Computed values

Crystal & Space group & System & Method & Remark & Result \\
\hline
Ru_n (n = 5) on an α-cristobalite SiO2(101) slab carrying 4.9 surface NH2 groups/nm² & - & lowest-energy geometry found, no chemical reaction with the support & r²SCAN+rVV10 & this method missed its lab check; may include a change of the surface itself; an atom lies within the surface; includes a change of depth between the clusters; rests on an intact structure that is metastable against reacting with the surface; the program warned about an electronic state; the surface is metastable, as it has a lower form & energy to remove one atom from the cluster as an isolated adatom 3.17 eV \\
monoclinic HfO2 & - & nitrogen–tantalum complex (NO–TaHf), charge -1, spin 1/2, on the O site with 4 Hf at a mean 2.20 Å, about C1 symmetry, nucleus: Hf with 7 O at 2.05 to 2.24 Å, 3.44 Å from the atom with the most spin & DD-PBE0 on HSE06 geometries & - & local spin population from Voronoi analysis 0.009 electrons \\
amorphous Al2O3 with 7.2 OH/nm² & - & band of the bend of OH bonded to two Al (the 2nd highest in wavenumber of 3 such; one mode per cell) at the reacting site before the step O-H* + HfCl4 → O-HfCl3* + HCl, 1.1 nm² per periodic cell & rev-vdW-DF2 & not checked against measurements; one small patch, and a learned potential made the glass; other bonds also changed, which the equation doesn't show & out-of-plane IR intensity per cell 41 km/mol \\
amorphous InGaZnO4 & - & O atom (bonded to 1 In, 2 Ga and 1 Zn; 3.11 Å from the defect) at an O vacancy holding one H (charge -1; as H on metal; the missing O was bonded to 1 In and 2 Ga; nearest metals Ga at 1.7 Å, Ga at 1.8 Å, In at 2.4 Å, Zn at 2.8 Å and Zn at 3.2 Å) & LAK on r²SCAN geometries & such values missed their lab check; a learned potential made the glass; metals trap two of the electrons, and in HSE06 such forms are almost never as stable as charge +1 & ¹⁷O C_Q 3.51 MHz \\
F-terminated m-ZrO2(-111) (18.0 F nm⁻²) & - & reaction Zr(Me2amd)2* + F* + H(Me2amd)(g) → Zr(Me2amd)3* + HF(g) (Me2amd = N,N'-dimethylacetamidinate) at a top Zr atom (originally bonded to 6 F; already out on the surface, 6.4 Å from its lattice site), for a reconstructed variant of the surface, lateral cell area 1.33 nm² & r²SCAN+rVV10 & not checked against measurements; includes a rearrangement of the surface; the surface has many rebuilt forms, and lower ones may exist; the surface is metastable, as it has a lower form & ligand-uptake reaction energy 0.50 eV \\
ordered Ga0.75Al0.25P & P-43m, No. 215 & zirconium substitutional on gallium (ZrGa), ordered alloy, elemental reference states for all atomic chemical potentials & rev-vdW-DF2 with HSE06 band edges & not checked against measurements & formation energy with the Fermi level at midgap 0.79 eV; stable charge state q at midgap EF 1 e \\
aqueous cleavage of the Si-O bond of Si(OH)2-O in the ring Si(OH)2O(SiH2O)3 (a cluster model of SiO2) by HF with H3PO4 & - & associative reaction path, 1 M etchant as a preformed complex, 3 added explicit waters & ωB97M-V/SMD//B3LYP-D4 & this method missed its lab check & ΔE‡_elec(gas) contribution to ΔG‡ (25 °C) -20.7 kJ/mol; solvation part of ΔG_act (continuum model, T = 25 °C) 0.0 kJ/mol; ZPE contribution to ΔG‡ at 25 °C 12.7 kJ/mol; thermal enthalpy correction to ΔG‡ (excluding ZPE) at 25 °C -3.4 kJ/mol; ΔG‡ − ΔH‡ at 25 °C (entropic term, −TΔS‡) 67.8 kJ/mol \\
monoclinic ZrO2 & P21/c & N on O's site next to Ta on Zr's site, in its lowest form at each charge & DFT-r2SCAN & not checked against measurements & lowest principal value of the force dipole tensor at defect charge q = 0 (positive when it dilates the crystal) -6.1 eV; median of the three elastic dipole tensor eigenvalues for the defect with charge 0 (positive when the crystal tends to expand) -3.4 eV; largest principal value of the elastic dipole tensor in charge state 0 (positive for lattice expansion) -1.9 eV \\
cubic InP & F-43m, No. 216 & sulfur–hydrogen complex (S(P)–H(i)), lowest-energy configuration for each charge state & DFT-HSE06 & the pair may not be bound & (+2/0) transition level above the valence band 0.83 eV; shift per unit pressure of the (+2/0) defect level measured from the valence band edge, ET − EV -38 meV/GPa; ∂(E_CBM − ε(+2/0))/∂P 127 meV/GPa \\
Sb on B's site beside an adatom of H in free-standing monolayer h-BN & - & - & DFT-HSE06 & - & most stable charge state for EF at midgap 0.00 e; maximum stable defect charge q_max 1 e; stable charge state, min. -1 e \\
gaseous AsH(NEt2)2⁺ & - & doublet, cation of: bis(diethylamino)arsine & ωB97X-D3(BJ) & - & centre-to-ligand As–H distance 1.523 Å; shortest centre–ligand As–N bond distance 1.763 Å; largest As–N separation between centre and ligand 1.953 Å; smallest hydrogen–arsenic–nitrogen angle 88 deg; largest hydrogen–arsenic–nitrogen bond angle 100 deg; angle between two As–N bonds 102 deg \\
CH3 adsorbed on H-terminated Si(111), with one H on each top Si atom & - & coverage 0.87 per nm², reacted: CH4 (with H from the surface, unbound) & RPBE-D3//r²SCAN+rVV10 & not checked against measurements; other products may be lower & reactive adsorption energy from the gas (negative if exothermic) -1.43 eV \\
a single W adatom on Ag(110) & - & - & r²SCAN+rVV10 & this method missed its lab check on barriers; the adatom is metastable, as it's lower once it enters or rearranges the surface & adatom migration barrier for hopping in the second most favorable direction 1.319 eV; barrier for replacement of a surface-layer atom by the adatom (exchange process) 0.116 eV \\
hydroxylated β-Ga2O3(010), with 5.8 terminal OH and 5.8 bridging OH per nm² & - & reaction O-H* + Zr(NMe2)4 → O-Zr(NMe2)3* + HNMe2 (first ligand exchange), 1.37 nm² cell & r²SCAN+rVV10 & this method missed its lab check on barriers; a barrierless path may exist; a surface atom is also pulled from its site; other bonds change too; the path ends above the lowest product, and the step's own rise may be far lower & effective energy barrier including the desorption step (largest climb from any state to any later state) 0.97 eV \\
the reaction HCHO* → HCO* + H* on Mo(110) precovered with 8.9 Cl per nm² & - & 1.12 nm² cell & RPBE//rev-vdW-DF2 & not checked against measurements; the layer rearranges into a higher form than its reference, and a lower one may exist & reaction energy E_rxn, non-interacting separate adsorbates 0.04 eV \\
amorphous In-Zn mixed oxide with a molar In-to-Zn ratio of 1:3 & - & H atom (of a hydroxyl; nearest O at 0.973 and 1.92 Å; its O has In at 2.10 Å (which has 6 O), In at 2.20 Å (5 O), In at 2.32 Å (6 O)) at interstitial H (charge +1; as a hydroxyl; nearest metals Zn at 2.3 Å, In at 2.5 Å, In at 2.5 Å, In at 2.7 Å and In at 2.8 Å) & LAK on r²SCAN geometries & such values missed their lab check, which had only other elements; a learned potential made the glass & ²H quadrupole coupling C_Q (eQV_zz/h) 0.269 MHz; η (EFG) 0.08 \\
reaction NiCp(NO)* → Ni(NO)* + (Cp)* on Ni/Si-terminated NiSi(010) (axes b < a < c) & - & - & harmonic transition-state theory on r²SCAN+rVV10//rev-vdW-DF2 & the same calculation in rev-vdW-DF2 missed its lab check on barriers; no saddle, and the path may rise further & base-10 logarithm of the forward reaction rate constant in s⁻¹ at 200 °C 3.1; base-10 logarithm of the forward reaction rate constant in s⁻¹ at 300 °C 4.9; base-10 logarithm of the forward reaction rate constant in s⁻¹ at 400 °C 6.1; log10 kb (s⁻¹ per site, unit coverages) at 300 °C 0.4; log10 of the reactive sticking coefficient at 300 °C 0.0 \\
otherwise clean GaN(11-20) surface & - & reaction NH3(g) + C2H5* → NH2* + C2H6(g) (exchange with a surface group; the molecule's H atom bonds to the surface group's C atom, and the rest of the molecule stays on the surface) at a surface Ga atom, H* on an N next to the site, 1.14 nm² cell & RPBE//r²SCAN+rVV10 & not checked against measurements & adsorption energy before reaction, E(adsorbed) − E(separated) -1.22 eV; energy of reaction between isolated reactants and isolated products 0.09 eV; energy change from the separated reactants to the separated products, at the energetically preferred site found -0.69 eV; reaction energy excluding product desorption (separated reactants to adsorbed products) 0.35 eV; E_des of the gaseous product -0.26 eV \\
amorphous In-Zn mixed oxide with a molar In-to-Zn ratio of 1:2 & - & Zn atom (bonded to 4 O; 3.68 Å from the defect) at an O vacancy (charge 0; the missing O was bonded to 1 In and 3 Zn; nearest metals Zn at 1.5 Å, Zn at 1.7 Å, Zn at 1.8 Å, In at 2.8 Å and In at 2.9 Å) & LAK on r²SCAN geometries & such values missed their lab check; a learned potential made the glass & ⁶⁷Zn quadrupole coupling C_Q (eQV_zz/h) 14.9 MHz \\
BH3 adsorbed on Rh(211) precovered with 1.7 hfac per nm² & - & 1.78 nm² cell, hfac: hexafluoroacetylacetonate & r²SCAN+rVV10//rev-vdW-DF2 & the same calculation in rev-vdW-DF2 missed its lab check on clean surfaces; the layer has a lower arrangement that the search missed; the search may have missed a lower arrangement of the layer; the slab's lower magnetic state isn't used & binding energy to the surface (negative if bound) -2.98 eV \\
thermal ALD of Ir on Ir(211) from Ir(acac)3, then SiH4 & - & doses: 10 Pa for 2 s then 100 Pa for 10 s, with 5 s purges, acac: acetylacetonate & a mean-field microkinetic model on rev-vdW-DF2 (worse than guessing on published processes) & this model missed its lab check; every site acts as a step edge in the model; the model has no sink for the precursor's carbon, so any that stays limits growth; no growth of Ir, with solid Ir3Si5 favoured; that may be false, as this functional puts deposition too far uphill & net growth per cycle (GPC) of Ir at 200 °C 0.00 atoms/nm²; net growth per cycle (GPC) of Ir at 300 °C 0.00 atoms/nm²; net growth per cycle (GPC) of Ir at 400 °C 0.00 atoms/nm² \\